Simulation summary

* Ag5Al3 (space group C2/m): r2SCAN density of states within about 0.4 eV of the Fermi level 0.233 states/eV per atom